Compound; Symmetry; System; Theory; Result
NbNaO2; R3m, rhombohedral; -; DFT-HSE06; theoretical direct band gap 2.470 eV
MgZnHg2S4; Cm; -; HISS; "theoretical direct band gap 2.041 eV; hole eff. mass (directional harmonic avg.) 0.388 m₀"
In2LaKI6; R3, rhombohedral; -; evGW@r²SCAN; theoretical direct band gap 4.818 eV
cadmium diarsenide; I4122, tetragonal; -; WC; theoretical direct band gap 0.805 eV
2H-copper aluminum dioxide; -; -2.4% (11-20) biaxial strain; r²SCANh; theoretical direct band gap 3.617 eV
Pb2GeS2Se; I4/mmm, tetragonal; -; DFT-HSE06; theoretical direct band gap 0.834 eV
Ti2Hf2SSe7; P3m1, trigonal; +2% (0001) biaxial strain; HSE06+D3(BJ); "theoretical direct band gap 0.550 eV; total energy per atom referenced to zero strain 8.365 meV/atom; avg. in-plane stress (+ = tension) 2.994 GPa"
InAuS2; R-3m, rhombohedral; -1% [0001] uniaxial strain; mTASK; theoretical direct band gap 2.386 eV